B solute at the Σ19(116)[1-10] symmetric tilt GB in bcc Mo, 1.63 solute atoms per nm² by DFT (r2SCAN) (remark: this method missed its lab check) -> most negative segregation energy among the sites, from the most stable site in bulk Mo (negative = attractive) -3.41 eV